DFT-r2SCAN run on La2AuGe3 (Fmmm) finished: N(EF) including spin-orbit coupling = 0.34 per eV per atom